Crystal & Symmetry & System & Functional & Remark & Result & experiment \\
\hline
PbSn4S5 & I4/mmm & on the lattice of PbSn4Se5 & hybrid DFT (HSE06) & - & calculated E_gap 0.35 eV & - \\
HfSc2SnO6 & P4/mmm, no. 123 & under 6 GPa & DFT (PBE) & doubtful & direction-averaged hole mass m_h (harmonic mean) 1.147 mₑ & - \\
WP & P-6m2 & - & DFT (r2SCAN) & - & density of states N(E) averaged over approximately E_F ± 0.2 eV 0.369 states/eV per atom; average electron speed at the Fermi level 6.966 10⁵ m/s & - \\
TlCsBr2 & P-3m1, no. 164 & - & SCAN & - & atomic volume 42.0 Å³/atom & - \\
ZnMgBa4As4 & I222, no. 23 & (001) biaxial strain, ε_∥ = -2.25%, ε_⊥ = 0 & HSE06@PBE & doubtful: the step to a band edge, which was taken from another method's bands, may not hold here & calculated lowest direct bandgap 1.314 eV & - \\
BiSbSe3 & - & 2D form, +2% in-plane biaxial strain & DFT (PBE) & - & E_strained − E_unstrained 5.908 meV atom⁻¹; mean in-plane stress (σ_xx + σ_yy)/2 (negative in compression) 1.569 N/m & - \\
hcp rhodium metal & P6_3/mmc, no. 194 & - & PET-OMAD-S (machine-learned potential) & - & c44 104.2 GPa; polycrystalline Poisson's ratio ν (Hill average) 0.306; polycrystalline longitudinal sound velocity 6.140 km s⁻¹; transverse wave speed c_T in a polycrystalline solid 3.244 km s⁻¹; θ_D from elastic constants 453.7 K & Rh (Fm-3m): Poisson's ratio 0.27, transverse speed of sound 3470 m/s; Rh (fcc, Fm-3m): longitudinal speed of sound 6190 m/s (293 K); Rh (phase not stated): Debye temperature 480 K (mostly from low-temperature calorimetry) \\
CuPt-ordered In2PAs & R3m, no. 160 & - & SevenNet-l3i5 (machine-learned potential) & - & structural energy difference relative to the P3m1 form -5.38 meV atom⁻¹ & - \\
magnesium metastannate (MgSnO3) & Pm-3m, no. 221 & - & CHGNet 0.3.0 (machine-learned potential) & - & polycrystalline longitudinal sound velocity 7.419 km s⁻¹; transverse wave speed c_T in a polycrystalline solid 3.258 km s⁻¹; θ_D from elastic constants 464.8 K & - \\
TiPO3 & - & 2D form & DFT (PBEsol) & - & workfunction 4.54 eV & - \\
SnPb3Te4 & P4/mmm, no. 123 & +1.2% biaxial strain parallel to (001) & AM05 & - & direction-averaged hole mass m_h (harmonic mean) 0.079 mₑ; E_strained − E_unstrained 3.742 meV atom⁻¹; mean in-plane stress σ_∥ (positive = tensile) 1.431 GPa & - \\
Al5Co3Nd2 & Ibam, no. 72 & - & DFT (PBE) & - & E_form -0.42 eV atom⁻¹ & - \\